formula, symmetry, method, result
tetragonal Ca2AgTa3O10, No. 119, r²SCAN, energy of formation -2.92 eV per atom
monoclinic PbCdOCl2, No. 14, HSE06, computed least direct gap 4.36 eV